Calculated properties

Formula & Symmetry & System & Method & Remark & Charge-state +3 formation energy (E$_F$ at the VB maximum) [eV] \\
\hline
GaAlO3 & Pna21 & interstitial Al, in the growth that favours it most & r2SCAN with HSE06 band edges & further charges may be stable & -6.94 \\